DFT results

Within GGA-PBEsol, Co6Fe3Al2In (Immm) (-0.75% uniaxial strain along [100]) is found to have a longest In–X distance (X = first-shell neighbor) of 2.889 angstrom and a mean transverse strain ε_trans of 0.226 %. Within HSE, InGaPAs (Pmm2) (+1.6% biaxial strain in the (001) plane) is found to have a longest In–X distance (X = first-shell neighbor) of 2.617 angstrom and an out-of-plane strain ε⊥ for the (001) orientation of -1.505 %. Within r²SCAN, In2O3 (C2/m, no. 12) ((001)-plane biaxial strain: -3%) is found to have a longest In–X distance (X = first-shell neighbor) of 2.415 angstrom and an out-of-plane strain ε⊥ for the (001) orientation of 2.664 %. Within GGA-PBEsol, In5BP6 (C2/m, no. 12) (at 10 GPa) is found to have a longest In–X distance (X = first-shell neighbor) of 2.708 angstrom and a volumetric strain of -10.38 %. Within HSE, Cs2InSb (P21/m, no. 11) (+1% strain applied along the [010] axis) is found to have a longest In–X distance (X = first-shell neighbor) of 2.942 angstrom and a mean transverse strain ε_trans of -0.235 %. Within r²SCAN, Hf3InO (Cmcm) (-3% biaxial strain in the (001) plane) is found to have a longest In–X distance (X = first-shell neighbor) of 3.166 angstrom and an out-of-plane strain ε⊥ for the (001) orientation of 2.627 %. LaPdInGa2 (Imm2) (+4.5% biaxial strain in the (100) plane) was studied in r²SCAN, where its longest In–X distance (X = first-shell neighbor) equals 2.825 angstrom and its out-of-plane strain ε⊥ for the (100) orientation equals -3.910 %. Within r²SCAN, In3Ga2AlP6 (Pm, no. 6) (at 1.5 GPa) is found to have a longest In–X distance (X = first-shell neighbor) of 2.555 angstrom and a volumetric strain of -1.855 %.